With DFT-r2SCAN, we obtain for an interface-adjacent O vacancy for o-Hf0.5Zr0.5O2(100) on a-Al2O3 (interface 2, 5.8 Å deep in orthorhombic Hf0.5Zr0.5O2, 2 bonds to Hf and 1 to Zr) (remark: one site in one model; the same calculation in HSE06 missed its lab check) a CTL (+2/+1) relative to the o-Hf0.5Zr0.5O2 VBM of 2.94 eV and a CTL (+1/0) relative to the o-Hf0.5Zr0.5O2 VBM of 3.38 eV.
Calculations on interstitial-type H defect near the interface of an orthorhombic Hf0.5Zr0.5O2(100) layer on non-crystalline SiO2 (depth of 6.4 Å in amorphous SiO2 from interface 1, 1 O neighbor(s) in charge state +1, 1 Si neighbor(s) in charge state -1) with HISS (remark: one site in one model; a metastable level in HSE06; the H stays a proton, with its electrons on the stack's own atoms; the same calculation in HSE06 missed its lab check) yield a CTL (+1/0) relative to the o-Hf0.5Zr0.5O2 VBM of 5.52 eV.